Simulation summary

| Formula | Case | Functional | Remark | log10 of the site-normalized net reaction rate in s⁻¹ at 150 °C, with competing channels neglected | log10 of the site-normalized net reaction rate in s⁻¹ at 250 °C, with competing channels neglected | log10 of the site-normalized net reaction rate in s⁻¹ at 350 °C, with competing channels neglected |
|---|---|---|---|---|---|---|
| bare TiN(100) | reaction RuCp2 → C10H9Ru* + H* (by C-H scission, with the H going to the surface's N; RuCp2 = bis(cyclopentadienyl)ruthenium) at a full inhibitor layer of bis(dimethylamino)dimethylsilane (bound by SiMe2(NMe2)2 → SiC4H12N* + C2H6N*; 1.1 per nm²), less one molecule per cell,, 1.78 nm² cell, gas at 10 Pa | transition-state theory on rev-vdW-DF2//r²SCAN+rVV10 | not checked against measurements; the product can fall back, so it assumes a further step that takes 1 s; with estimated vibrations | -11.8 | -11.9 | -11.9 |